## InCl3 adsorbed on fluorinated bixbyite In2O3(111), with 10.1 F per nm², coverage 0.56 per nm², intact
ωB97M-V//r²SCAN+rVV10 results
remark: not checked against measurements; one of several forms of this termination; counts from the monomer, though the vapour can be largely dimers; a bond of the surface opens
E_ads (negative for stable adsorption): -2.40 eV

## ZrCl4 adsorbed on the clean RuAl(110) surface, molecular adsorption, coverage 1.00 nm⁻²
rev-vdW-DF2 results
remark: the same calculation in r2SCAN+rVV10 missed its lab check
E_ads (negative for stable adsorption): -2.59 eV

## TiCl4 adsorbed on Si0.5Ge0.5(100), with OH on each dimer's Si and H on its Ge, on alternate sides of the row, coverage 0.82 per nm², intact
r²SCAN+rVV10 results
remark: not checked against measurements; one random arrangement of the alloy
E_ads (negative for stable adsorption): -0.89 eV

## EtOH adsorbed on hydroxylated monoclinic ZrO2(-111), with 4.5 bridging OH per nm², molecular adsorption, coverage 0.75 nm⁻²
rev-vdW-DF2//r²SCAN+rVV10 results
remark: not checked against measurements; a bond of the surface opens
E_ads (negative for stable adsorption): -1.24 eV

## bis(N,N'-diisopropylacetamidinato)magnesium adsorbed on α-cristobalite SiO2(101) with 4.9 single silanols per nm², molecular adsorption, coverage 0.61 nm⁻²
HSE06-D3//r²SCAN+rVV10 results
remark: the same calculation in r2SCAN+rVV10 missed its lab check; at best metastable, as a reacted form is lower in r2SCAN+rVV10
E_ads (negative for stable adsorption): -1.57 eV

## Al(CH3)2Br on Mo(111)
RPBE//rev-vdW-DF2 results
remark: the same calculation in rev-vdW-DF2 missed its lab check
adsorption energy (negative values indicate binding): -2.18 eV
formation energy ΔEf with respect to solid aluminum and gaseous HBr, CH4 and H2: -1.93 eV

## CH4 adsorbed on aminated monoclinic HfO2(001), with 3.8 bridging NH2 and 3.8 bridging OH per nm², molecular adsorption, coverage 0.95 nm⁻²
rev-vdW-DF2//r²SCAN+rVV10 results
remark: not checked against measurements; the surface is metastable, as it has a lower form
E_ads (negative for stable adsorption): -0.17 eV

## Zr(NMe2)4 adsorbed on hydroxylated bixbyite Y2O3(111), with 3.1 bridging OH per nm², molecular adsorption, coverage 0.52 nm⁻²
HSE06-D3//r²SCAN+rVV10 results
remark: not checked against measurements
E_ads (negative for stable adsorption): -2.67 eV

## NH2 on the clean Ta-terminated (0001) surface of θ-TaN, molecular adsorption, coverage 1.12 nm⁻²
rev-vdW-DF2 results
remark: the same calculation in r2SCAN+rVV10 missed its lab check; the surface is metastable, as it has a lower form; at best metastable, as a reacted form is lower in r2SCAN+rVV10
E_ads (negative for stable adsorption): -4.48 eV

## H2 on Si-terminated tetragonal MoSi2(112) with 14.5 preadsorbed O atoms per nm², surface cell area 1.24 nm²
r²SCAN+rVV10//rev-vdW-DF2 results
remark: the same calculation in rev-vdW-DF2 missed its lab check on clean surfaces; the surface itself rearranges; the layer has a lower arrangement that the search missed; may include a further rebuilding of the surface
adsorption energy (negative values indicate binding): -0.10 eV
E_ads − E_ads(clean surface), positive if weaker: -0.04 eV

## ZnMe2 adsorbed on bare wurtzite ZnO(10-10), molecular adsorption, coverage 0.75 nm⁻²
RPBE-D3//r²SCAN+rVV10 results
remark: not checked against measurements; at best metastable, as a reacted form is lower in r2SCAN+rVV10
E_ads (negative for stable adsorption): -1.12 eV

## CH3CH(CH3)NC(CH3)NC(CH3)CH3 adsorbed on Ni-terminated δ-Ni2Si(100) (axes b < a < c)
optB88-vdW//rev-vdW-DF2 results
remark: the same calculation in rev-vdW-DF2 missed its lab check
adsorption energy (negative values indicate binding): -2.47 eV
formation energy referenced to gas-phase CH4, NH3 and H2: 5.30 eV

## CH3CH2CH2CH3 on Ir(211)
r²SCAN+rVV10//rev-vdW-DF2 results
remark: the same calculation in rev-vdW-DF2 missed its lab check
adsorption energy (negative values indicate binding): -0.85 eV
formation energy referenced to gas-phase CH4 and H2: 1.36 eV

## EtCOOH adsorbed on β-Si3N4(0001) with 6.0 NH2 and 6.0 NH per nm², molecular adsorption, coverage 0.67 nm⁻²
HSE06-D3//r²SCAN+rVV10 results
remark: not checked against measurements
E_ads (negative for stable adsorption): -0.77 eV

## CO2 adsorbed on the Rh(111) surface precovered with 9.9 × 10^14 CO/cm², surface cell area 1.01 nm²
optB88-vdW//rev-vdW-DF2 results
remark: the same calculation in rev-vdW-DF2 missed its lab check on clean surfaces
adsorption energy (negative values indicate binding): -0.36 eV
E_ads − E_ads(clean surface), positive if weaker: -0.13 eV

## AlMe2(OiPr) adsorbed on a free monolayer of MoS2, coverage 0.72 per nm², intact
ωB97M-V//r²SCAN+rVV10 results
remark: not checked against measurements; counts from the monomer, though the vapour can be largely dimers
E_ads (negative for stable adsorption): -0.78 eV

## HNEt2 adsorbed on bare anatase TiO2(101), molecular adsorption, coverage 0.86 nm⁻²
rev-vdW-DF2//r²SCAN+rVV10 results
E_ads (negative for stable adsorption): -1.31 eV

## Ta(NMe2)5 adsorbed on TiN(111), with a full layer of NH in the places of the next N, molecular adsorption, coverage 0.68 nm⁻²
rev-vdW-DF2 results
remark: not checked against measurements; an idealized termination
E_ads (negative for stable adsorption): -0.69 eV

## adsorbed Cl atom on the bare (111) surface of platinum, coverage of 0.94 × 10¹⁴ cm⁻²
r²SCAN+rVV10 results
remark: this method missed its lab check; the program warned about an electronic state
E_ads (negative for stable adsorption): -3.00 eV
adsorption energy with respect to 1/2 Cl2(g): -1.69 eV

## HF on free-standing single-layer h-BN, molecular adsorption, coverage 0.74 nm⁻²
CCSD(T)-corrected RPA+rSE//r²SCAN+rVV10 results
remark: not checked against measurements
E_ads (negative for stable adsorption): -0.15 eV

## XeF2 adsorbed on 4H-SiC(0001), with one OH on each top Si atom, coverage 1.02 per nm², intact
r²SCAN+rVV10 results
remark: not checked against measurements; an idealized termination
E_ads (negative for stable adsorption): -0.34 eV

## atomic O adsorbed on bare zinc-blende ZnS(110), coverage of 0.82 × 10¹⁴ cm⁻²
rev-vdW-DF2//r²SCAN+rVV10 results
remark: the same calculation in r2SCAN+rVV10 missed its lab check; a bond of the surface opens
E_ads (negative for stable adsorption): -3.32 eV
adsorption energy with respect to 1/2 O2(g): -0.24 eV

## WF6 on bare alpha-MoO3(010), molecular adsorption, coverage 0.77 nm⁻²
rev-vdW-DF2//r²SCAN+rVV10 results
remark: not checked against measurements
E_ads (negative for stable adsorption): -0.22 eV

## ZrCp(NMe2)3 adsorbed on bare α-Al2O3(0001), molecular adsorption, coverage 0.73 nm⁻²
ωB97M-V//r²SCAN+rVV10 results
remark: not checked against measurements; partly dissociated, with a bond stretched by over 18%; at best metastable, as a reacted form is lower in r2SCAN+rVV10
E_ads (negative for stable adsorption): -4.36 eV